Computed values

[DFT-HSE06] Ga7AlAs8 in F-43m, interstitial N, an ordered alloy: N–As nearest-neighbour bond length for charge 0 = 1.81 Å, N–Al nearest-neighbour bond length for charge -1 = 1.82 Å